Formula	Case	Method	Remark	Result
Si–O bond cleavage at SiF2-O in the SiF2O(SiH2O)2 ring (a cluster model of strained SiO2) by HF in aqueous solution	associative attack at 1 molar etchant, with 3 more water molecules included explicitly	ωB97M-V/SMD//B3LYP-D4	this method missed its lab check	relative electronic energy of the pre-reactive complex (separated reactants set to zero) -29.8 kJ mol⁻¹; ΔEel(separated reactants → TS1, Si–F formation + 2 H transfers) -13.7 kJ mol⁻¹; relative electronic energy of the adduct intermediate (separated reactants set to zero) -35.4 kJ mol⁻¹; E_elec(TS2, Si–O breaking and H transfer) − E_elec(separated reactants) -17.9 kJ mol⁻¹; electronic energy of the product complex relative to the isolated reactants -53.8 kJ mol⁻¹
the aqueous cleavage of the Si-O bond of Si(OH)2F-OSi(OH)3 (a cluster model of SiO2) by water (helped by acetic acid)	3 further explicit waters, etchant at 1 mol/L, associative path	ωB97M-V/SMD//B3LYP-D4	this method missed its lab check	relative electronic energy of the pre-reactive complex (separated reactants set to zero) -75.1 kJ mol⁻¹; ΔE_elec of TS1 (Si-O formation) vs. separated reactants -49.0 kJ mol⁻¹; first-intermediate (adduct) electronic energy relative to the free reactants -57.7 kJ mol⁻¹; electronic energy change from the isolated reactants to transition state 2 (2 transfers of hydrogen) -3.9 kJ mol⁻¹; electronic energy of the adduct intermediate IM2 with respect to the separated reactants -36.8 kJ mol⁻¹; third-step (Si–O bond scission) transition-state electronic energy relative to the reactants at infinite separation -26.3 kJ mol⁻¹